DFT results

crystal; symmetry; system; theory; calculated Eg [eV]
Pb2ZrTiO6; I4mm, tetragonal; +1.5% biaxial strain in the (001) plane; PBEsol0; 3.9